Calculated properties

the reaction cymene* + O* → cyclo[C(C(CH3)2)CHCHC(CH3)CHCH]* + OH* on Ru(0001), cymene: p-cymene
functional: rev-vdW-DF2
C-H distance in the transition state (breaking bond): 1.46 Å
H-O distance in the transition state (forming bond): 1.16 Å
magnitude of the transition state's imaginary frequency (rigid slab): 1217 cm-1
net Bader charge on the adsorbate in the transition state: -0.98 e
zero-point correction to the forward barrier: -0.13 eV